Calculated properties

- reaction SiH3OC(CH3)(CHC(CH3)(O))* → SiH2OC(CH3)(CHC(CH3)(O))* + H* on Sc/Si-terminated ScSi(010) (axes c < a < b): RPBE//rev-vdW-DF2 (remark: not checked against measurements; the program warned about an electronic state; a lower, chelated state may have been missed) reaction energy for separately adsorbed reactants and products -0.21 eV
- the reaction BHN(C(CH3)(NCH3))(CH3)* → Me-amd* + BH* on Ru(0001), Me-amd: N,N'-dimethylacetamidinate: rev-vdW-DF2 (remark: not checked against measurements) reaction energy for separately adsorbed reactants and products 0.70 eV
- elementary step NH₃* → NH₂* + H* on Rh(111) precovered with 1.9 cyclopentadienyl groups per nm², cell cross-section 1.57 nm^2: r2SCAN+rVV10//rev-vdW-DF2 (remark: not checked against measurements; the slab's lower magnetic state isn't used) reaction energy for separately adsorbed reactants and products -0.01 eV
- SiCl₂(a) → SiCl(a) + Cl(a) on the Si-terminated (111) face of NiSi₂: RPBE//rev-vdW-DF2 (remark: not checked against measurements) reaction energy for separately adsorbed reactants and products -0.19 eV
- reaction Ru(C6H6)(chd)* → Ru(C6H6)* + chd* on Al-terminated RuAl(100), chd: 1,3-cyclohexadiene: rev-vdW-DF2 (remark: this method puts whole depositions too far uphill) reaction energy for separately adsorbed reactants and products -2.74 eV
- Al(Me-amd)(C₂H₅)₂* → Al(C₂H₅)₂* + Me-amd* on Al/Sc-terminated Al₃Sc(111), Me-amd: N,N'-dimethylacetamidinate: r2SCAN+rVV10//rev-vdW-DF2 (remark: this method puts whole depositions too far uphill) reaction energy for separately adsorbed reactants and products -0.33 eV
- MoO₂Br₂(a) → MoOBr₂(a) + O(a) on the Mo(110) surface with a preadsorbed oxygen density of 8.0 atoms/nm², cell cross-section 1.12 nm^2: rev-vdW-DF2 (remark: this method puts whole depositions too far uphill; the layer rearranges into a higher form than its reference, and a lower one may exist; it may split as it lands) reaction energy for separately adsorbed reactants and products 0.08 eV
- amorphous HfO2 with 6.7 OH per nm², reaction O-H* + Hf(NMe2)4 → O-Hf(NMe2)3* + HNMe2 (Hf(NMe2)4 = tetrakis(dimethylamido)hafnium) at a full inhibitor layer of trichloro(propyl)silane (bound by Si(nPr)Cl3 + H* → SiC3H7Cl2* + HCl; 2.5 per nm²), less one molecule per cell,, 1.19 nm² cell: r2SCAN+rVV10 (remark: not checked against measurements; a surface atom is drawn up, over an unknown barrier; one patch of a glass that a learned potential made) reaction energy from the separated reactants to the adsorbed products -1.21 eV, overall reaction energy, separated reactants to separated products -0.38 eV
- the reaction CH3NCH2* → CH2NCH2* + H* on Ir(111): r2SCAN+rVV10//rev-vdW-DF2 (remark: not checked against measurements) reaction energy for separately adsorbed reactants and products 0.10 eV
- amorphous WO₃ with 4.1 × 10¹⁴ OH/cm² (model of W native oxide), reaction O-H* + Hf(NEtMe)4 → O-Hf(NEtMe)3* + HNEtMe (Hf(NEtMe)4 = tetrakis(ethylmethylamido)hafnium), simulation cell cross-section 1.46 nm²: rev-vdW-DF2//r2SCAN+rVV10 (remark: not checked against measurements; one patch of a glass that a learned potential made) reaction energy from the separated reactants to the adsorbed products -2.29 eV, overall reaction energy, separated reactants to separated products -1.45 eV, net reaction energy with reactants and products at infinite separation and the surface annealed -1.91 eV, energy of desorption of the volatile product 0.84 eV
- SiO₂ in a low-density amorphous state, reaction Si-O + H2O → Si-OH + H-O of one molecule with one Si-O bond, search over bonds of this kind, lowest result: r2SCAN on r2SCAN+rVV10 geometries (remark: the same calculation in r2SCAN+rVV10 missed its lab check on reaction energies; the glass is a bond-switching model) reaction energy relative to the gas-phase molecule and the pristine glass (negative = exothermic) -0.49 eV
- otherwise uncovered silicon (001) surface with 2×1 periodicity, reaction F* + H* → HF(g) (recombinative desorption) at neighbouring atoms of two dimers in one row (Si-F and Si-H), periodic surface cell, 2.36 nm²: rev-vdW-DF2//r2SCAN+rVV10 (remark: not checked against measurements) reaction energy including product desorption 2.52 eV, reaction energy with products still adsorbed 2.38 eV, energy required to desorb the gaseous product 0.14 eV
- splitting of Al(CH₃)₂* into Al(CH₃)* and CH₃* on the Al₃Ta(110) surface with aluminum as the outermost layer: optB88-vdW//rev-vdW-DF2 (remark: this method puts whole depositions too far uphill) reaction energy for separately adsorbed reactants and products 0.30 eV
- elementary step SiH₂I* → SiHI* + H* on the Ni-terminated (100) surface of δ-Ni₂Si (axes b < a < c): r2SCAN+rVV10//rev-vdW-DF2 (remark: not checked against measurements; a pose with a barely broken bond is lower) reaction energy for separately adsorbed reactants and products 0.28 eV
- bare W(110), reaction TaCl5 → TaCl4* + Cl* (dissociative adsorption), 1.13 nm² cell: RPBE//r2SCAN+rVV10 (remark: not checked against measurements) energy change on going from the separated reactants to the product -2.46 eV, energy change from the separated reactants to the product, at the best site located -2.98 eV
- elementary step AlH₂(CH₃)* → AlH(CH₃)* + H* at the Al/Ir-terminated (110) surface of IrAl: rev-vdW-DF2 (remark: this method puts whole depositions too far uphill; a bond is so stretched that an adsorbate may be little more than its pieces) reaction energy for separately adsorbed reactants and products -0.21 eV
- non-crystalline Si₄O₅N₂, reaction Si-O + H2O → Si-OH + H-O of one molecule with one Si-O bond, search over bonds of this kind, lowest result: r2SCAN on r2SCAN+rVV10 geometries (remark: the same calculation in r2SCAN+rVV10 missed its lab check on reaction energies; a learned potential made the glass) reaction energy relative to the gas-phase molecule and the pristine glass (negative = exothermic) -0.97 eV
- pristine Cu(111), reaction C4H9S* → C4H9* + S* at a full inhibitor layer of butanethiol (bound by BuSH → C4H9S* + ½ H2; 6.1 per nm²), simulation cell cross-section 1.48 nm²: optB88-vdW//r2SCAN+rVV10 (remark: r2SCAN+rVV10 missed its lab check on layers' densities and losses; the products may lie far above their lowest places) energy of reaction to the adsorbed products 1.25 eV
- splitting of Al(C₂H₅)(CH₃)* into Al(C₂H₅)* and CH₃* on the Al₃Ti(110) surface with aluminum as the outermost layer: RPBE//rev-vdW-DF2 (remark: this method puts whole depositions too far uphill) reaction energy for separately adsorbed reactants and products -0.05 eV
- CH₃NCH(a) → CH₂NCH(a) + H(a) on the Si-terminated (10-12) face of TaSi₂: r2SCAN+rVV10//rev-vdW-DF2 (remark: not checked against measurements; the surface itself rearranges) reaction energy for separately adsorbed reactants and products -0.08 eV
- amorphous Al2O3 with 7.2 OH per nm², reaction AlMe3 → AlMe2* + Me* (AlMe3 = trimethylaluminium) at a full inhibitor layer of (dimethylamino)trimethylsilane (bound by SiMe3(NMe2) + H* → SiC3H9* + C2H7N; 2.7 per nm²), 1.11 nm² cell: rev-vdW-DF2//r2SCAN+rVV10 (remark: not checked against measurements; one patch of a glass that a learned potential made; the slab has a lower form) reaction energy from the separated reactants to the adsorbed products 0.29 eV
- dissociation of adsorbed CH₃CHCH into adsorbed CH₃CCH and H on Mo/Si-terminated tetragonal MoSi₂(110): rev-vdW-DF2 (remark: not checked against measurements) reaction energy for separately adsorbed reactants and products -0.41 eV
- hydrogenated amorphous silicon, with 10% H (modelled as H12Si108), reaction Si-H + H2O → Si-OH + H2 of one molecule with one Si-H bond, at one 1.49 Å bond picked as typical, with the attacked Si bonded to H at 1.49, H at 1.49, Si at 2.34 and Si at 2.36 Å, and the leaving H to 1 Si: r2SCAN on r2SCAN+rVV10 geometries (remark: the same calculation in r2SCAN+rVV10 missed its lab check on reaction energies; a learned potential made the glass; some cells of the glass have a lower form) E_products − E_reactants (free molecule and empty glass as reactants, byproduct removed to the gas phase) -0.51 eV
- SiH₄* dissociation to SiH₃* + H* over the Ru/Si-terminated CsCl-type RuSi(110) slab: optB88-vdW//rev-vdW-DF2 (remark: not checked against measurements) reaction energy for separately adsorbed reactants and products -0.03 eV